DFT results

| Formula | Symmetry | System | Functional | Remark | Result |
|---|---|---|---|---|---|
| HfSiO4 glass | - | reaction Hf-O + H2S → Hf-SH + H-O of one molecule with one Hf-O bond, at one 2.06 Å bond picked as typical, with the attacked Hf bonded to 6 O, and the leaving O to 3 Hf at angles of 111° and 115° to the bond, before the molecule comes | r2SCAN+rVV10 | a learned potential made the glass | q_Bader(attacked Hf) 2.65 e; Bader charge q(O) of the leaving atom -1.28 e |
| gas-phase reaction Rh(EtCp)(CO)2 + CH3 ⟶ Rh(cyclo[C(CH2CH2)CHCHCHCH])(CO)2 + CH4, an abstraction | - | - | ωB97M-V//ωB97X-D3(BJ) | this method missed its lab check on transition metals' reaction enthalpies | ΔH of reaction at 298 K -15.6 kJ/mol; reaction Gibbs energy Δ_rG at 100 °C and 1 bar -15.8 kJ/mol; reaction Gibbs energy Δ_rG at 200 °C and 1 bar -16.0 kJ/mol; reaction Gibbs energy Δ_rG at 300 °C and 1 bar -16.1 kJ/mol; reaction Gibbs energy Δ_rG at 400 °C and 1 bar -16.3 kJ/mol |
| a regular Si-Si bond near the interface of SiO2 on relaxed Si0.5Ge0.5(001) | - | 0.7 Å into the Si0.5Ge0.5 from interface 2, at a site bonded to 1 Ge + 1 O + 2 Si, Fermi level at the VBM of Si0.5Ge0.5 | HSE06 | one site in one model; not checked against measurements | formation energy referenced to the neutral as-built site, charge state 0 0.00 eV |
| amorphous In-Ga-Zn oxide (In:Ga:Zn = 1:2:1) | - | O atom (neighbours Ga at 1.81 Å (which has 4 O), Zn at 1.95 Å (4 O), In at 2.19 Å (6 O)), defect-free, quenched sample 7, 1 eV broadening, energy scale calibrated to ZnO's measured peak | r2SCAN with half a core hole | not checked against measurements; a learned potential made the glass | cross section at the 1st of 2 maxima in the O K-edge NEXAFS spectrum 1.53 Mb; O K-edge XANES peak height (absolute cross section, 2nd of 2 peaks) 0.45 Mb |
| the reaction N2H4* → 2 NH2* on Ir(111) precovered with 3.1 acac per nm² | - | 1.61 nm² cell, acac: acetylacetonate | harmonic transition-state theory on optB88-vdW//rev-vdW-DF2 | the same calculation in rev-vdW-DF2 missed its lab check on clean surfaces' barriers; the layer rearranges into a lower form than its reference; the layer has a lower arrangement that the search missed; the search may have missed a lower arrangement of the layer | log10 of the reverse rate constant in s⁻¹ at 300 °C, per site at unit coverages 7.9 |
| monoclinic hafnium oxide | P21/c, #14 | Ti_Hf-Sc_Hf, charge -1, atom: Sc with 7 O at 2.06 to 2.31 Å, part of the defect | PBEsol ΔSCF on r2SCAN geometries | such values missed their lab check, which had only other elements | Sc 2p core-level binding energy shift relative to substitutional Sc on the Hf site in charge state -1 0.12 eV |
| ZrN | Fm-3m | Ca migration by the vacancy mechanism, on Zr's site, paired with a vacancy of Zr, rich limits set by the pure elements or spontaneous vacancies, ignoring other compounds | optB86b-vdW on r2SCAN geometries | the same calculation in r2SCAN missed its lab check; diffusion in real samples may be far faster | activation energy of diffusion with equilibrium vacancies, Zr-rich 7.31 eV; activation energy of diffusion with equilibrium vacancies, N-rich 4.49 eV |
| Zn/W co-substituted Pca2₁ Hf0.5Zr0.5O2 (Zn on 6.25% of cation sites, W on 6.25% of cation sites) | - | stress-free, one quasi-random Hf14Zr14Zn2W2O64 cell, uniform polarization reversal with oxygen crossing the cation planes, through Pbcm | r2SCAN+rVV10 | - | mean anion displacement relative to the cations 0.713 angstrom; path-averaged dynamical charge of the anion -2.01 e |